DFT (r2SCAN) run on Hf2InN (R3m) finished: atomic volume = 16.7 Å^3/atom
PET-OMat-S+D3(BJ) (machine-learned potential) run on ZrPtS4 (P2/m), -0.5% uniaxial strain along [001] finished: atomic volume = 19.9 Å^3/atom